{"formula": "a-AlF3", "case": "reaction Al* + 3 F* + 3 HCl(g) → Al vacancy + AlCl3(g) + 3 HF(g) at a top Al atom (originally bonded to 5 F), 1.39 nm² cell", "xc": "rev-vdW-DF2//r2SCAN+rVV10", "remark": "r2SCAN+rVV10 missed its lab check on which materials etch; one site of one small amorphous model", "ΔE_overall per atom removed [eV]": 4.41}